| Formula | Space group | System | Theory | Remark | Result |
|---|---|---|---|---|---|
| Yb2Sn | P63/mmc | (10-10) surface, ending in YbSn over 2 Yb | r2SCAN | - | tensile surface stress τ averaged over in-plane directions 1.3 N/m |
| A-La$_{2}$O$_{3}$ | - | complex formed by an interstitial H atom and a La vacancy defect | HSE06 | the host may rearrange around v_La–H_i(+1); the host may rearrange around v_La–H_i(0) | (+/0) CTL above the VBM 0.98 eV; (+/0) CTL below the CBM 4.33 eV |